ordered Si0.5Ge2.5P4 [Cc, #9] by r2SCAN → volume per atom 21.7 Å³/atom
Ga5AlP4As2 [Cm], -4.5% biaxial strain in the (100) plane by PET-OMat-S+D3(BJ) (machine-learned potential) → volume per atom 20.0 Å³/atom
Na2BaNCl [P4/mmm] by PET-OMat-S (machine-learned potential) → volume per atom 24.9 Å³/atom
CaCuAlSb2 [P3m1] by PBEsol → volume per atom 25.3 Å³/atom